Simulation summary

| Crystal | Space group | System | Theory | Remark | Surface formation energy [J m-2] |
|---|---|---|---|---|---|
| AcO | Fm-3m | (311) surface | DFT (PBE) | - | 0.61 |
| CsCl-type AgLa(211) | Pm3̄m | - | r2SCAN meta-GGA | - | 0.89 |
| SnTi₃B(100) | Pm3̄m | - | r2SCAN+rVV10 | - | 2.06 |
| Bi₂O₃(101̄1) | P3̄m1 | - | r2SCAN+rVV10 | perhaps lowered by a distortion | 0.39 |
| BeK₄P₂(101̄4) | R3̄m | - | r2SCAN+rVV10 | - | 0.38 |
| GeNbS₂(101̄2) | P6̄m2 | - | r2SCAN meta-GGA | perhaps lowered by a distortion | 0.22 |
| half-Heusler PbAuLa(110) | - | - | r2SCAN meta-GGA | - | 1.03 |
| YTaON2 | Cc | (010) surface | r2SCAN meta-GGA | - | 1.65 |
| CsRh2As2 | I4/mmm | (001) surface, another cut | r2SCAN+rVV10 | - | 0.68 |
| LaLuMg2 | Fm-3m | (100) surface | r2SCAN meta-GGA | - | 0.98 |
| ThAs₂(100) | Pnma | - | r2SCAN+rVV10 | - | 1.26 |
| B1 LaTe(100) | - | - | DFT (PBE) | - | 0.36 |
| ScBeSi | I41md | (112) surface | r2SCAN meta-GGA | - | 1.60 |
| ZnPtBa(101̄1) | P6₃/mmc | - | r2SCAN+rVV10 | - | 0.92 |
| BiAsO₄(100) | I4₁/amd | - | r2SCAN+D4 | - | 0.54 |
| AuCd-type IrMo(100) | - | - | r2SCAN meta-GGA | - | 2.68 |
| LiMo2Ni6 | Immm | (010) surface, no spin | r2SCAN meta-GGA | - | 1.23 |
| AgTl₃O₂F₄(101̄) | P2₁/m | - | r2SCAN+rVV10 | - | 0.44 |
| NbNa₃I₂F₆(011̄2) | P3̄ | terminated at a different atomic plane | r2SCAN+rVV10 | may be polar | 0.60 |
| LiMgTa4O12 | Pmmm | (111) surface | r2SCAN meta-GGA | - | 1.36 |
| GaAu₂Mg(101̄1) | P6₃/mmc | - | r2SCAN meta-GGA | - | 0.97 |
| CaCu5-type Cu₅Sr(112̄1) | P6/mmm | - | r2SCAN meta-GGA | - | 1.09 |
| SnGa₃Zr₂(001) | Pmma | - | r2SCAN meta-GGA | - | 0.74 |
| Y₇S₈(100) | Fm3̄m | - | r2SCAN+rVV10 | - | 0.83 |